crystal	symmetry	case	expt.	theory	result
ZnSO4	I-4	-	-	r2SCAN+rVV10	magnetic moment 0.00 μB/atom
FeRh3O8	Immm	-	-	r²SCAN	cell volume per atom 10.0 Å^3/atom
Li7W5O16	P1	-	-	r2SCAN+U	compression modulus 83 GPa
Sr4As2O	I4/mmm	-	-	the study of doping limits (r2SCAN+rVV10, against HSE06's band edges)	n-type Fermi-level pinning position below the conduction band edge -0.46 eV; VBM-referenced Fermi energy at the hole-doping limit -0.21 eV; lesser of the p-type doping limit above EV and the n-type doping limit below EC -0.46 eV
YFe	R-3m	(0001) facet	-	r2SCAN+rVV10	WF 3.15 eV
Sr4TiN4	P-1	-	-	r²SCAN	ρ 4.56 g cm⁻³; decomposition energy (negative if stable) -9 meV atom⁻¹; cohesive energy (E_coh) 4.59 eV/atom
C14 HfAl2	P63/mmc	(11-21) surface	-	r²SCAN	surface energy σ 1.84 J/m^2
MgHg2S3	Imm2	Ag on the Hg site	-	r2SCAN+rVV10, against HSE06's band edges	acceptor level above the VBM 0.49 eV; depth of the defect's deepest level from the nearer band edge 0.49 eV
Ba2Hf7O16	R-3	-	-	HSE	ΔEf -3.53 eV/atom
CaIn2O4	Fd-3m	-	-	HSE	electron complexity factor (HSE06) 1; HSE06 electron effective mass along the lightest direction 0.33 m_0; HSE06 electron effective mass along the heaviest direction 0.33 m_0; assured n-type complexity factor calculated with the HSE06 hybrid functional 1; assured electron density-of-states effective mass (HSE06) 0.32 m_0; minimum vertical separation between the two lowest conduction bands near the CBM (HSE06, up to 5 eV) 3.58 eV
La3Ni6Zn5	Immm	-	-	r2SCAN+rVV10	shear modulus μ 27 GPa; Young's modulus E 75 GPa
Cu2Au3	I4/mmm	-	-	r²SCAN	cell volume per atom 15.2 Å^3/atom
ordered In0.5Ga1.5O3	P-1	Al on the Ga site	-	the study of a defect (r2SCAN, against HSE06's band edges, with one trapped carrier's self-interaction removed)	ΔEf of the defect at midgap under optimal growth conditions for its formation 0.04 eV
Hf6CO	P-31c	(0001) facet	-	r²SCAN	surface energy σ 1.95 J/m^2
PbS	Cmcm	-	PbS (Fm-3m): formation enthalpy -100.4 kJ/mol (298 K)	r2SCAN+rVV10	ΔEf -0.65 eV/atom
BaAs3	C2/m	-	-	r2SCAN+rVV10	compression modulus 42 GPa